Calculated properties

Crystal & System & Theory & Remark & Separation between the ruthenium atom and each of its 4 nearest carbon atoms [Å] & Harmonic ruthenium–carbon stretch constant for the 4 closest carbon atoms [eV/Å²] \\
\hline
diamond (carbon) & Ru on a lattice site, neutral & DFT (PBEsol) & from a small supercell, whose images affect the defect strongly & 1.81 & 31.0 \\